DFT results

[GFN1-xTB (tight binding)] titanium sulfide (TiS2), free-standing 2D crystal, +2% equibiaxial in-plane strain (remark: without LO-TO splitting): highest optical phonon frequency at Γ = 292 cm-1
[SevenNet-l3i5 (machine-learned potential)] IrRu8 intermetallic in I4/mmm: elastic stiffness c44 = 139.8 GPa, Poisson's ratio (Hill) = 0.362, vL (polycrystal) = 5.911 km/s, transverse wave speed cT in a polycrystalline solid = 2.751 km/s, Debye temperature ΘD from the average sound velocity = 382.5 K
[optPBE-vdW] cesium vanadium chloride (CsVCl6) in F-43m: E_form = -1.50 eV atom⁻¹
[DFT-PBEsol] Sc3CoAu2 intermetallic in P4/mmm: a-axis length = 3.221 Å, unit cell dimension c = 10.12 Å, crystal density = 9.295 g cm⁻³, average nearest-neighbour interatomic distance = 2.807 Å
[rVV10] RhC6N6H3 in P-31m (remark: doubtful: it relaxed to a cell whose proportions differ from the given one's by over 8%): V/N = 13.7 Å^3/atom
[DFT-PBEsol] NaSrTiBiO6 in F-43m: calculated bandgap = 0.97 eV
[HSE06+D3] C4H6O2Se2 in P-1, on the lattice of C4H6O2S2: average nearest-neighbour interatomic distance = 1.223 Å, average first-shell bond length around the Se site = 1.955 Å
[rVV10] Ni2CuS6 in C2/m: E_form = -0.30 eV atom⁻¹
[SevenNet-0 (machine-learned potential)] ScPtCo2 intermetallic in P4/mmm (remark: doubtful: it relaxed to a cell whose proportions differ from the given one's by over 8%): V/N = 14.3 Å^3/atom
[PET-OMat-S (machine-learned potential)] PtPd6Ag intermetallic in P4/mmm: elastic stiffness c44 = 65.46 GPa, Poisson's ratio (Hill) = 0.387
[DFT-PBEsol] Hf2Ru in I4/mmm: V/N = 18.0 Å^3/atom
[rev-vdW-DF2] hafnium zirconium tin telluride (HfZrSnTe6) in P3m1: V/N = 30.9 Å^3/atom
[MACE-MPA-0 (machine-learned potential)] rubidium niobium telluride (Rb3NbTe4) in I-43m: lowest Γ-point phonon frequency excluding acoustic modes (imaginary reported as negative) = 35.69 cm-1
[DFT-HSE06] VZr3S7Se in P3m1: highest spin moment of any atom = 1.227 μ_B
[DFT-r2SCAN] TiV2Mo in Immm: bulk modulus K = 181 GPa
[DFT-r2SCAN] SrMg2Hg6 in Immm: longest Hg bond length in the first coordination shell = 3.873 Å